Calculated properties

With rev-vdW-DF2, we obtain for gaseous C8H18Br4Si2 (SMILES CC(C)(C)[Si](Br)(Br)[Si](Br)(Br)C(C)(C)C) (from the crystal with space group P-1, 1 formula unit per primitive cell) a net dipole moment of 0.00 D, a mean bond length ⟨d(Si–Br)⟩ of 2.256 Å, a mean bond length ⟨d(Si–C)⟩ of 1.913 Å and a mean Si-Si bond length of 2.374 Å.
With rev-vdW-DF2//r²SCAN+rVV10, we obtain for the reaction Ru(tmm)(CO)3 → C7H5O3Ru* + H* (by C-H scission; Ru(tmm)(CO)3 = tricarbonyl(trimethylenemethane)ruthenium) at a full inhibitor layer of acetylacetone (enol) (bound by Hacac → C5H7O2* + ½ H2; 3.3 per nm²), less one molecule per cell, on Mo(110) (clean surface) (1.54 nm² surface unit cell) (remark: not checked against measurements) an apparent activation energy relative to the separated reactants of 0.42 eV, an energy barrier with respect to the adsorbed state of 0.81 eV, a ΔE‡ shift of the TS level by the inhibitor (inhibited − uninhibited, best site on each) of 5.02 eV and a reaction energy to the adsorbed products, relative to the separated reactants of -0.69 eV.
Calculations on an In atom (bonded to 6 O; 2.69 Å from the defect) at interstitial H (charge -1; as a hydroxyl; nearest metals In at 2.5 Å, In at 2.7 Å, Zn at 2.7 Å, In at 2.7 Å and In at 2.9 Å) in amorphous InGaZnO4 of low density (5.53 g/cm³) with r²SCAN (remark: such values missed their lab check, which had only other elements; a learned potential made the glass; metals trap two of the electrons, and in HSE06 such forms are almost never as stable as charge +1; includes a lasting rearrangement of the glass) yield a ¹¹⁵In NMR quadrupolar coupling parameter C_Q of 148 MHz and a quadrupolar asymmetry parameter ηQ of 0.38.
With DD-PBE0 on HSE06 geometries, we obtain for N on O's site next to interstitial H in monoclinic HfO2 in P21/c (charge +1, spin 1/2, on the O site with 3 Hf at a mean 2.08 Å, about C1 symmetry, nucleus: O with 3 Hf at 2.05 to 2.16 Å, 2.5 Å from the atom with the most spin) (remark: this charge is never the stable one) an a_iso(¹⁷O) of -21.3 MHz, an anisotropic part b of the ¹⁷O hyperfine interaction (A∥ = a_iso + 2b) of -17.7 MHz and a net unpaired spin inside the atomic Voronoi polyhedron of 0.104 electrons.